Simulation summary

Σ67 (337)[1-10] symmetric tilt grain boundary in fcc Al by r2SCAN + Landauer transport (remark: this method missed its lab check; a lower structure may exist) → specific resistance 0.329 fΩ m², mean electron reflection probability 32.0 %, Landauer conductance per area 0.9702 ×10¹⁵ S/m²
fcc Ir(111) / L12 Al3Sc(111) junction, listed from the bottom up, matched at 13:3 surface cells, strained by up to 1.1%, each crystal's close-packed rows turned from the last one's by 16° by PBEsol + Landauer transport (remark: the same calculation in r2SCAN missed its lab check on sharp joins of pure metals; an idealized interface) → specific resistance 1.50 fΩ m², mean electron reflection probability (incident from the lower Ir) 80.1 %, mean electron reflection probability (incident from the upper Al3Sc) 31.7 %, Landauer conductance per area 0.3735 ×10¹⁵ S/m²